First-principles data

r²SCAN+rVV10 gives the etch step *InBr2 + HBr(g) → *InBr2-Br + H (on 1 Br), where Br is shared with In (HBr splitting its H-Br bond; once the site has reacted with 2 HBr) on adsorbate-free bixbyite In2O3(111) (cell area 1.78 nm²) (remark: the reference surface relaxed to a lower form; the site starts with other ligands than the equation's) a In-Br distance at the transition state (a bond that the reaction forms) of 3.99 Å and a scissile Br–H bond length in the transition structure of 1.58 Å.